ZrMo2C (Cmmm) | GGA-PBEsol (remark: without LO-TO splitting) | highest phonon wavenumber at q = 0 (without LO–TO splitting): 677 cm^-1